Task: estimate the r2SCAN meta-GGA result for Pb2FeTaO6 (P4/mmm) (+0.8% biaxial strain in the (001) plane) (remark: not the ground state).
Answer: magnetic moment 0.5 μ_B/atom

Task: estimate the DFT (PBEsol) result for Ba4Nb2O9 (P63/m, no. 176) (+1.6% (0001) biaxial strain).
Answer: strain along the (0001) plane normal -1.772 %

Q: What does SevenNet-0 (machine-learned potential) give for WMoO6 (P4cc) (+1.5% uniaxial strain along [001])?
A: The strain energy is 1.283 meV per atom and the uniaxial stress σ (positive in tension) is 1.807 GPa.

Task: estimate the r2SCAN+rVV10 result for Pb2Bi2Se5 (P-3m1, no. 164).
Answer: V/N 29 Å3/atom